optB86b-vdW run on orthorhombic PtSi [Pnma] finished: D(E) averaged from about 0.2 eV below to about 0.2 eV above E_F = 0.232 states/eV per atom
vdW-DF-cx run on ZrSnSe4 [P2/m], sheet, 2 layers finished: D(E) averaged from about 0.2 eV below to about 0.2 eV above E_F = 0.237 states/eV per atom